DFT results

DFT (r2SCAN) predicts that Na3Ba3Ca3ScB6N12 (space group R3m) has a magnetic moment of 0.00 μB/atom.
r²SCAN+rVV10 gives GaNbSi22O48 (space group P1) a magnetic moment of 0.00 μB/atom.
HSE06, as a correction to r²SCAN+rVV10 gives the (110) surface of Na2SrTeI2 (space group Ibam) (against: InP) an ionisation energy by HSE06 of 5.26 eV and an electron affinity by HSE06 of 1.64 eV.
DFT (r2SCAN) gives the (011) surface of Nb2N3 (space group Immm) a surface energy of 1.01 J/m2.
r²SCAN+U gives Al₂VO₄ (space group No. 62) a largest atomic moment of 2.26 μB, a magnetisation of 0.00 T and a lead of parallel spins over the best other order of -3 meV per magnetic atom.
hybrid DFT (HSE06) predicts that β-HfB₂O₅ has a formation energy of -2.93 eV/atom.
a fit to the RPA's screening (on r²SCAN's bands) gives N-diniobium pentoxide an inverse range of the screening of 1.29 Å⁻¹.
DFT (r2SCAN) predicts that EuY17Ga5SiO36 (space group Cm) has a shear modulus of 63 GPa and a Young's modulus of 166 GPa.
hybrid DFT (HSE06) predicts that La₂SnO₅ (space group No. 62) has a formation energy of -2.88 eV/atom.
HSEsol gives LiCuO (space group No. 139) a calculated band gap of 2.28 eV.
r²SCAN+rVV10 gives CdZn₃CrON₄ (space group No. 1) a magnetic moment of 0.00 μB/atom.
hybrid DFT (HSE06) predicts that CdIn₄Sb₄S (space group No. 160) has a calculated least direct gap of 0.29 eV and a calculated band gap with spin-orbit coupling of 0.00 eV.
the study of doping limits (r²SCAN+rVV10, against HSE06's band edges) predicts that dibarium titanate (Ba₂TiO₄) (space group No. 139) has a p-type doping limit above the valence-band top of 0.73 eV and a n-type doping limit below the conduction-band bottom of -1.29 eV.
r²SCAN+rVV10 predicts that GeAs₂O₇ (space group No. 2) has a shear modulus of 36 GPa and a Young's modulus of 93 GPa.
r²SCAN+rVV10 gives scheelite-type rubidium perrhenate a density of 5.14 g/cm³, an energy above competing phases of -171 meV/atom and a cohesive energy of 5.43 eV/atom. As measured, it has a density of 4.99 g/cm³ (H0_4).
DFT (r2SCAN) predicts that Nb₅AlSb₃ (space group No. 193) has a density of 8.49 g/cm³, an energy above competing phases of 198 meV/atom, a cohesive energy of 5.02 eV/atom and a states at Fermi level of 0.92 per eV per atom.
DD-RSH-CAM with spin-orbit coupling predicts that Rb₂PdGeO₄ (space group No. 86) has a calculated band gap of 4.32 eV.
the study of adsorption in HSE06 (starting from r²SCAN's structures) gives the Mo₆CdB₆ (001) surface (space group No. 119) an adsorption energy of O by HSE06 of 1.33 eV.
band alignment in G0W0 (on r²SCAN's bands) gives the (0001) surface of diindium trioxide (In₂O₃) (space group No. 166) an ionisation energy by G0W0 of 8.80 eV and an electron affinity by G0W0 at the most stable face of 6.21 eV. Experiment gives In2O3 (Ia-3) an ionisation energy of 8.15 eV and an electron affinity of 4.5 eV.
DFT (r2SCAN) predicts that NdNiSb₂ (space group No. 129) has a volume of 23.6 Å³/atom.
r²SCAN+rVV10 predicts that BiAsO₃ (space group No. 14) has a density of 7.38 g/cm³, an energy above competing phases of -42 meV/atom and a cohesive energy of 4.23 eV/atom.
DFT (r2SCAN) gives the (01-11) surface of NaHf2NS2 (space group P-3m1) a surface energy of 0.95 J/m2.
DFT (r2SCAN) gives KGaMo₃O₈ (space group No. 186) a density of 4.39 g/cm³ and a cohesive energy of 5.30 eV/atom.
hybrid DFT (HSE06) gives zinc-blende AlAs (space group F-43m) a calculated band gap of 2.09 eV. When AlAs (F-43m) is measured, the band gap is 2.16 eV (298 K).